Calculations on Pt3SeS5 [P3m1] with r2SCAN (remark: doubtful: it includes the strain energy of another functional's geometry) yield a ΔEf of -0.46 eV/atom.
Calculations on SnGe2SiSe8 [P-4] with AM05 (remark: doubtful: it includes the strain energy of another functional's geometry) yield a ΔEf of -0.31 eV/atom.